Computed values

crystal  space group  system  theory  remark  result
wz-ZnS with a cation-site Mg concentration of 16.7%  -  stress-free, Zn40Mg8S48 SQS supercell, one configuration  HSE06  not checked against measurements  open-circuit longitudinal sound velocity along the c axis 5.98 km/s
ScAl  Pm-3m  W migration by the vacancy mechanism, starting from W on Sc's site and a vacancy of Sc, whose lowest pair has W moved to Al's site  PBEsol on r²SCAN geometries  not checked against measurements; activation energies built on it missed their lab check  activation energy for migration in three dimensions 2.00 eV; energy of the highest solute–vacancy exchange transition state above the lowest-energy solute–vacancy pair 2.00 eV
trigonal Ta2C  P-3m1, no. 164  Sn dopant on a Ta site  r2SCAN  -  partial charge on tin from Bader analysis 0.14 e; μ(Sn) 0 μ_B; relaxation volume 2.7 Å3; minimum Sn-C distance 2.46 Å; minimum Sn-Ta distance 2.85 Å
In2O3 in the amorphous state  -  O atom (bonded to 4 In at 2.10 to 2.37 Å), sample 5, generated by quenching, no defect introduced  r2SCAN  such values missed their lab check; a learned potential made the glass  electric quadrupole coupling constant C_Q of the O-17 nucleus 1.83 MHz; asymmetry parameter η of the electric field gradient tensor 0.68
monoclinic HfO2  -  Y dopant on a Hf site adjacent to a F dopant on an O site, charge -1, spin 1/2, on the O site with 3 Hf at a mean 2.08 Å, about C1 symmetry, nucleus: F with 2 Hf at 2.16 to 2.22 Å, 1 Y at 2.24 Å and 1 O at 2.47 Å, part of the defect, 2.16 Å from the atom with the most spin  HSE06  in a test radical the isotropic part was over 25% off the all-electron value  ¹⁹F principal hyperfine coupling constant (smallest in magnitude) 5.87 MHz; principal fluorine-19 hyperfine coupling of intermediate magnitude 7.00 MHz; ¹⁹F hyperfine A-tensor eigenvalue with the largest absolute value 24.6 MHz; core-polarization contribution to the isotropic ¹⁹F hyperfine constant -2.23 MHz
h-BN  P63/mmc, no. 194  N antisite on the B site, at the measured lattice, charge +2, D3h symmetry, atom: the defect's N, with 3 N as neighbours  HSE06  -  Einstein wavenumber ν̃_E in the stiffest direction with the remaining atoms held fixed 1137 cm⁻¹
amorphous Ga-Zn-O with Ga:Zn = 2:1  -  Zn atom (bonded to 4 O; 3.81 Å from the defect) (the higher in coupling of 2 such) at an O vacancy (charge 0; the missing O was bonded to 2 Ga and 1 Zn; nearest metals Ga at 1.4 Å, Ga at 1.7 Å, Zn at 2.1 Å, Ga at 3.5 Å and Ga at 3.8 Å)  HSE06 on r²SCAN geometries  such values missed their lab check; a learned potential made the glass  ⁶⁷Zn quadrupolar coupling constant C_Q 46.7 MHz
amorphous In-Zn-O with In:Zn = 1:1  -  O atom (bonded to 4 Zn; 3.73 Å from the defect) at an O vacancy with one H 3.6 Å away (charge -1; as H on metal; the missing O was bonded to 1 In and 3 Zn; the metals nearest to the vacant site are In at 2.0 Å, Zn at 2.1 Å, In at 2.4 Å, In at 2.6 Å and Zn at 3.1 Å)  LAK on r²SCAN geometries  such values missed their lab check; a learned potential made the glass; it may ionize in a larger cell; metals trap two of the electrons, and in HSE06 such forms are almost never as stable as charge +1  electric quadrupole coupling constant C_Q of the O-17 nucleus 2.51 MHz
Si28B6P4O75 model of BPSG with three B and two P for every 14 Si  -  one N2 molecule, at one cell's bottleneck, in a ring of 5 Si, 3 B, 2 P and 10 O atoms, centred 1.99 Å from the nearest atom of the undisturbed glass, closest contact N to B 2.56 Å, at the transition state  r²SCAN+rVV10  the glass is a bond-switching model  highest harmonic frequency from the guest-only partial Hessian 2480 cm⁻¹; harmonic vibrational frequency of the guest's 2nd highest mode with the glass atoms frozen 280 cm⁻¹; 3rd largest harmonic wavenumber of the guest species with the host immobilized 280 cm⁻¹; 4th highest harmonic eigenfrequency of the guest with the glass immobilised 160 cm⁻¹; 5th highest harmonic eigenfrequency of the guest with the glass immobilised 160 cm⁻¹
Rh_2/β-Si3N4(10-10) with surface NH2 and NH densities of 4.5 and 4.5 nm⁻², respectively  -  not reacted with the substrate  r²SCAN+rVV10  this method missed its lab check; may include a change of the surface itself; an atom lies within the surface  flat-lying to heaped or upright conversion energy 0.07 eV
isolated Nb atom on a single MoSe2 layer  -  not reacted with the substrate  HSE06+D3(BJ)//r²SCAN+rVV10  the same calculation in r2SCAN+rVV10 missed its lab check  single-atom adsorption strength relative to the gas-phase atom (higher = more strongly bound) 2.44 eV
rutile TiO2  P42/mnm, no. 136  Pd dopant on a Ti site, charge -2, spin 1, about D2h symmetry, nucleus: Ti with 6 O at 1.86 to 2.03 Å, 3.53 Å from the atom with the most spin, mean of 4 alike  HSE06  not checked against measurements  ⁴⁷Ti quadrupolar coupling constant 17.1 MHz; η_Q 0.83
H_i in the interfacial region of GeO2 on Ge(001)  -  2.5 Å into Ge from interface 2, 1 O bond(s) at q = +1, 1 Ge bond(s) at q = -1  HSE06  one site in one model; a metastable level; includes a wider rearrangement of the stack; not converged with the cell's size; its depth differs with its charge; this method missed its lab check; includes rebonding  mass-weighted distortion ΔQ (+1/0) 18.4 amu^½ Å
Lu + Re system (two neutral atoms in free space)  -  spin-polarized (unrestricted), lowest state found  scalar-relativistic MP2  unlike r2SCAN's  N↑ − N↓ at 0.4 Å separation 0.00
GaN  -  Ga vacancy adjacent to a Be dopant on a Ga site, charge -2, spin 1, about C1 symmetry, nucleus: Ga with 4 N at 1.92 to 1.95 Å, 3.94 Å from the atom with the most spin  r²SCAN on HSE06 geometries  -  ⁶⁹Ga nuclear quadrupole coupling eQV_zz/h -10.1 MHz; spin density integrated over the atom's Voronoi cell -0.004 electrons
InN(0001)-(2×2)-In_ad, clean surface  -  reaction HCl(g) → Cl* + H* (dissociative adsorption; Cl goes to the In adatom and H to the In rest atom) at an adatom and the nearest rest atom (bare In and bare In), 1.30 nm² surface cell  transition-state theory on RPBE//r²SCAN+rVV10  r2SCAN+rVV10 missed its lab check on barriers; a barrierless path may exist; its electronic state is in doubt; the path was followed in a higher electronic state  log₁₀ of the rate of crossing the barrier from the gas, per free site, in s⁻¹, at p = 1 Torr and T = 400 °C 1.9; log₁₀ of the rate of crossing the barrier from the gas, per free site, in s⁻¹, at p = 1 Torr and T = 550 °C 2.2; log₁₀ of the rate of crossing the barrier from the gas, per free site, in s⁻¹, at p = 1 Torr and T = 700 °C 2.3
diamond (C)  -  H interstitial defect adjacent to a substitutional Mg dopant, lowest-energy structure taken separately for each charge  DD-r²SCAN  the spin is unsure  (0/1+) level relative to the valence band maximum 1.29 eV; pressure coefficient of ε(+1/0) − E_V -1 meV/GPa; pressure coefficient of the depth of the (+1/0) charge transition level below the conduction band edge 7 meV/GPa
amorphous In-Ga-Zn oxide (In:Ga:Zn = 1:4:1)  -  H atom (of a hydroxyl; nearest O at 0.984 and 1.55 Å; its O has Ga at 1.92 Å (which has 5 O), Zn at 2.17 Å (5 O), Zn at 2.31 Å (5 O)) at interstitial H (charge -1; as a hydroxyl; nearest metals Ga at 2.5 Å, Zn at 2.5 Å, Ga at 2.5 Å, Ga at 2.5 Å and Ga at 2.7 Å)  r2SCAN  such values missed their lab check, which had only other elements; a learned potential made the glass; metals trap two of the electrons, and in HSE06 such forms are almost never as stable as charge +1; includes a lasting rearrangement of the glass  nuclear quadrupole coupling constant C_Q of ²H 0.217 MHz; asymmetry parameter η of the electric field gradient tensor 0.04
CH3OH* dissociation to CH3O* and H* on Ir(111) with 1.9 preadsorbed methylcyclopentadienyl groups per nm²  -  surface cell area 1.61 nm²  optB88-vdW//rev-vdW-DF2  the same calculation in rev-vdW-DF2 missed its lab check on clean surfaces' barriers; it binds differently on the clean surface; the clean surface's cell may differ in width  change in transition-state energy from the clean surface, with both energies relative to the gas 0.04 eV
magnesium and tin co-doped zinc blende GaN, 12.5 at.% Mg and 12.5 at.% Sn on the cation sublattice  -  stress-free, Ga36Mg6Sn6N48 SQS supercell, one configuration  r2SCAN  not checked against measurements  energy difference from the wurtzite phase, E − E_wurtzite -1.3 meV per formula unit
heavily doped InP (F-43m) with 3.12% substitution of In by Mn ([Mn] = 6.1×10²⁰ cm⁻³)  -  periodic array of neutral dopants, undoped r2SCAN+rVV10 lattice, site symmetry -43m, no SOC  TASK on r²SCAN geometries  not checked against measurements; one dopant per cell can't show mixed charge states  number of free holes contributed by each dopant atom 1
second transition state in the aqueous cleavage of the Y-O bond of Y(OH)2(H2O)-OSi(OH)3 (a cluster model of Y silicate) by H3PO4  -  3 further explicit waters, etchant at 1 mol/L, a path on which the metal first binds the new group; at this point: Y-O forms  B3LYP-D4/C-PCM  -  Y(central)–O(leaving) bond length 2.166 Å; abs(ν_imag) 104 cm⁻¹; length of the forming Y–O bond 2.999 Å; attack angle relative to the bond to the leaving group 78 degrees
alpha-Al2O3  R-3c  Ta on Al's site, net spin 1 μB at charge +1 and 2 μB at charge 0  HSE06  such barriers missed their lab check, and real ones can be far lower  ΔE_b for electron capture, q = +1 (classical, from potential energy curves along the configuration coordinate) 0.44 eV; Marcus-theory energy barrier to electron capture, initial charge +1 0.43 eV
cubic ZrN  Fm-3m, no. 225  Hf dopant on a Zr site  r2SCAN  not checked against measurements  solution energy of Hf relative to bulk Hf and bulk Zr 0.08 eV
amorphous In-Zn oxide (In:Zn = 1:2)  -  O atom (of a hydroxyl; neighbours Zn at 1.92 Å (which has 4 O), In at 2.14 Å (4 O); H at 0.984 Å; 0.98 Å from the defect) at interstitial H (charge -1; as a hydroxyl; nearest metals Zn at 2.4 Å, Zn at 2.4 Å, In at 2.6 Å, In at 2.7 Å and Zn at 2.7 Å)  LAK ΔSCF on r²SCAN geometries  a learned potential made the glass; it may ionize in a larger cell; metals trap two of the electrons, and in HSE06 such forms are almost never as stable as charge +1; includes a lasting rearrangement of the glass; without the cell's charged background, about 0.2 eV higher per unit of positive charge  O 1s binding energy relative to the average for oxygen in the defect-free film 1.52 eV
parallel bilayer of CdI2-type ZnI2 midway between AbC AbC and AbC BcA stacking  -  stacking written from the bottom layer up, anion sites capitalized  optB86b-vdW  not checked against measurements; sensitive to the choice of valence shells  stacking energy relative to AbC AbC 17.48 meV per unit cell; interlayer separation measured between the facing planes of atoms 3.622 Å
the gas-phase ligand exchange SiH2(CH3)(N(CH3)2) + AlH3 → SiH3N(CH3)2 + AlH2(CH3)  -  -  PBE0-D3(BJ)//ωB97X-D3(BJ)  not checked against measurements  singlet TS enthalpy relative to isolated reactants (T = 298 K) 39.2 kJ mol⁻¹
NH2-terminated α-cristobalite SiO2(101) (4.9 NH2/nm²)  -  those unreacted N-H bonds that were held in place (14 per cell) around the step N-H* + SiMe3(NMe2) → N-SiMe3* + HNMe2, cell area 1.6 nm²  finite-field PBEsol  not checked against measurements; one of several forms of this termination; each bond is taken as a local mode  sum of the infrared intensities of their stretching vibrations before the step, for light polarized along the surface normal 57 km/mol
one-layer MoS2 with 1.4 S atoms per nm² replaced by F  -  recoil ejection of MoF from the surface, whole-group outward normal kick of MoF (shared ligands counted), surface bonds 5 Mo-S + 2 F-Mo, Mo depth 1.58 Å below the highest atom, 1.40 nm² cell at 0 K  HSE06 on r²SCAN geometries  not checked against measurements  energy to remove a neutral MoF fragment to infinity without any relaxation 11.38 eV
non-crystalline InGaZnO4 carrying 6.9 OH per nm² of surface  -  C atom (in C6H16HfN2; bonded to 2 H, N and C; one of 2 alike) of the adsorbed product of the step O-H* + O-Hf(NEtMe)3* → (O)2Hf(NEtMe)2* + HNEtMe (earlier: Hf(NEtMe)4 binds at O-H and loses NEtMe as HNEtMe), coverage 0.86 × 10¹⁴ cm⁻²  r²SCAN ΔSCF on r²SCAN+rVV10 geometries  not checked against measurements; one small patch, and a learned potential made the glass; the surface is metastable, as it has a lower form; the product may have lower forms  C 1s CLS relative to C bonded to 2 H, one N and one C in an isolated Hf(NEtMe)4 molecule -0.22 eV; initial-state contribution to the C 1s core-level shift relative to C bonded to 2 H, N and C in gaseous Hf(NEtMe)4 0.74 eV; final-state part of the C 1s CLS vs. C bonded to 2 H, N and C in gas-phase TEMAH -0.96 eV
heavily In-doped diamond (Fd-3m, doping concentration 2.8 × 10²¹ cm⁻³, 1.56% of C lattice sites)  -  neutral dopants arranged periodically, fixed undoped r2SCAN cell, without spin-orbit interaction  TASK on r²SCAN geometries  not checked against measurements; its carriers are neither clearly free nor bound; the valence band edge is ill-defined  computed band centre of the minority-spin In p impurity band in the band gap above the VBM 0.53 eV; computed minority-spin In p gap-level bottom above the VBM 0.11 eV; computed upper edge of the minority-spin In p in-gap level relative to the VBM 0.94 eV; filling of the minority-spin In p level in the gap 92 %; fraction of the minority-spin In p in-gap state localized on In 27 %
aqueous conversion of [WF(OH)4(H2O)]⁻ (octahedral, triplet) to [WOF(OH)2]⁻ (square planar, singlet)  -  water gained or lost referenced to the liquid  r²SCAN-D4/SMD//B3LYP-D4 with no outer waters  not checked against measurements  ΔG°(25 °C) -2.7 kJ mol⁻¹